Q: What does rev-vdW-DF2 give for MoH2Cp2 adsorbed on Mo(110) precovered with 11.4 O per nm² (1.75 nm² cell) (remark: the layer has a lower arrangement that the search missed)?
A: The shortest bond from adsorbate Mo to surface Mo is 2.65 Å, the shortest bond from adsorbate C to surface Mo is 2.27 Å, the shortest bond from adsorbate H to surface Mo is 1.90 Å, the longest C-C bond length within the adsorbate is 1.50 Å, the longest Mo-C bond length within the adsorbate is 2.40 Å and the longest Mo-H bond length within the adsorbate is 1.87 Å.